Calculated properties

Formula	Case	Theory	Remark	Result
an extra Bi atom in amorphous La2O3	mean over cells' lowest sites	PBEsol on r²SCAN geometries	not checked against measurements; a learned potential made the glass; this method may prefer other sites	(3+/1+) thermodynamic transition level above the valence band edge 1.44 eV; (1+/1-) thermodynamic transition level above the valence band edge 1.96 eV
α-cristobalite SiO2(101) slab bearing 4.9 single silanols (≡Si-OH) per square nanometer of surface	band of the symmetric N-C stretch of CH3 bonded to N (the lower in wavenumber of 2 such; one mode per cell) at the reacting site after the step Hf-O-H* + SiH(NMe2)3 → Hf-O-SiH(NMe2)2* + HNMe2 (earlier: HfCl4 binds at O-H and loses Cl as HCl, then H2O replaces the grafted group's Cl with OH, releasing HCl (three times)), in-plane cell area of 1.6 nm²	rev-vdW-DF2	the product may have lower forms	mean internuclear distance r of the bonds taking part in the stretch 1.478 Å
the reaction Ir(CH2CHCH2)(CO)3* + H* → Ir(CO)3* + CH3CHCH2* on Ir(100)	-	r²SCAN+rVV10//rev-vdW-DF2	the same calculation in rev-vdW-DF2 missed its lab check; only an estimate, as no saddle converged	ΔE‡ from the separately adsorbed reactants 0.69 eV
single Si adatom on 4H-SiC(0001), with one H on each top Si atom	-	r²SCAN+rVV10	the adatom is metastable, as it's lower once it enters or rearranges the surface; it has partly or wholly broken a bond of the surface	nearest H neighbor distance at the minimum-energy binding site 1.51 Å; adsorption height at the most stable site, measured from the clean surface's topmost atom 0.96 Å; Bader charge at the lowest-energy site 0.80 e; absolute Hirshfeld spin moment of the adatom at its most stable site 0.00 Bohr magnetons